Simulation summary

Calculations on an O vacancy near the interface of amorphous HfO2 on amorphous InGaZnO4 (5.7 Å into the amorphous HfO2 from interface 1, total charge +2, reaction: H in the O vacancy + H on a nearby anion → the vacancy + H2) with HSE06 + transition-state theory with a kT/h prefactor (remark: one path at one site in one model; the products have a lower arrangement; not checked against measurements) yield a log10 of the reverse-reaction rate per second with zero-point vibrational energy correction, 125 °C of 10.5 and a log10 of the reverse-reaction rate per second with zero-point vibrational energy correction, 400 °C of 11.7.
With HSE06 + transition-state theory with a kT/h prefactor, we obtain for an N dangling bond (backed by two Si) near the interface of Si3N4 on the polar faces of GaN (2.7 Å into the amorphous Si3N4 from interface 1, the Ga face, (0001), of GaN against Si3N4, total charge 0, reaction: N-H + H′2 → N-H′ + HH′) (remark: one path at one site in one model; the bonds that change differ from those named; an end point may not be fully relaxed; more than one step, with one saddle converged; not checked against measurements) a log10 of the reverse-reaction rate per second with zero-point vibrational energy correction, 125 °C of -3.6 and a log10 of the reverse-reaction rate per second with zero-point vibrational energy correction, 400 °C of 3.4.
With HISS + transition-state theory with a kT/h prefactor, we obtain for a vacant N site near the interface of Si3N4 on both polar faces of Al0.25Ga0.75N (3.9 Å into the Al0.25Ga0.75N from interface 1, the metal face, (0001), of Al0.25Ga0.75N against Si3N4, total charge +2, reaction: H in the N vacancy → the vacancy + H on a nearby anion) (remark: one path at one site in one model; the products have a lower arrangement; not checked against measurements) a log10 of the reverse-reaction rate per second with zero-point vibrational energy correction, 125 °C of 2.6 and a log10 of the reverse-reaction rate per second with zero-point vibrational energy correction, 400 °C of 7.1.
With r²SCAN+rVV10 + transition-state theory with a kT/h prefactor, we obtain for V_O defect in the interface region of a-HfO2 on a-Al2O3 (1.9 Å into the amorphous HfO2 from interface 1, total charge 0, reaction: the O vacancy + H2 → 2 H on its cations) (remark: one path at one site in one model; not checked against measurements) a log10 of the reverse-reaction rate per second with zero-point vibrational energy correction, 125 °C of -4.4 and a log10 of the reverse-reaction rate per second with zero-point vibrational energy correction, 400 °C of 2.9.
With HISS + transition-state theory with a kT/h prefactor, we obtain for a C DB backed by three Si atoms near the 4H-SiC(0001)/Al2O3 interface (0.9 Å into the 4H-SiC from interface 2, the C face, (000-1), of 4H-SiC against Al2O3, total charge +1, reaction: among the atoms of C-H + H in a bond of the channel, a step that breaks C-Si, C-H and Al-H and forms C-H and C-Al) (remark: one path at one site in one model; a more direct path may be much lower; the products have a lower arrangement; the same calculation in HSE06 missed its lab check) a log10 of the reverse-reaction rate per second with zero-point vibrational energy correction, 125 °C of 5.8 and a log10 of the reverse-reaction rate per second with zero-point vibrational energy correction, 400 °C of 9.0.
Calculations on Si dangling bond back-bonded to two N and one O near the Si4O5N2/Si(001) interface (1.9 Å into the amorphous Si4O5N2 from interface 1, total charge 0, reaction: Si• + NH3 → Si-NH2 + H) with HSE06 + transition-state theory with a kT/h prefactor (remark: one path at one site in one model; the bonds that change differ from those named; the released atom ends up bonded, not free; not checked against measurements) yield a log10 of the reverse-reaction rate per second with zero-point vibrational energy correction, 125 °C of -1.4 and a log10 of the reverse-reaction rate per second with zero-point vibrational energy correction, 400 °C of 4.7.
Calculations on V_O defect in the interface region of a-HfO2 on a-InGaZn4O7 (1.8 Å into the amorphous InGaZn4O7 from interface 1, total charge 0, reaction: the O vacancy + H2 → 2 H on its cations) with r²SCAN+rVV10 + transition-state theory with a kT/h prefactor (remark: one path at one site in one model; more than one step, with one saddle converged; not checked against measurements) yield a log10 of the reverse-reaction rate per second with zero-point vibrational energy correction, 125 °C of -1.2 and a log10 of the reverse-reaction rate per second with zero-point vibrational energy correction, 400 °C of 4.8.
Calculations on V_O defect in the interface region of a-HfO2 on a-In3GaZn2O8 (6.3 Å into the amorphous In3GaZn2O8 from interface 2, total charge +1, reaction: H in the O vacancy → the vacancy + H on a nearby anion) with HSE06 + transition-state theory with a kT/h prefactor (remark: one path at one site in one model; may include a change elsewhere in the stack; the products have a lower arrangement; not checked against measurements) yield a log10 of the reverse-reaction rate per second with zero-point vibrational energy correction, 125 °C of -1.4 and a log10 of the reverse-reaction rate per second with zero-point vibrational energy correction, 400 °C of 4.7.